DFT results

DFT-LDA gives Al2As5B2In4Sb3 (space group Amm2, no. 38) an energy of mixing from In2AlBSb4 and In2AlBAs4 in the Pmm2 structure of 1.507 meV/atom.
GGA-PBEsol predicts that the (110) surface plane of orthorhombic tridymite (silica) (space group C2221, no. 20) (4.4-Å-thick slab) has an electron affinity of 2.81 eV. In the lab, SiO2 (phase not stated) shows an electron affinity of 0.9 eV.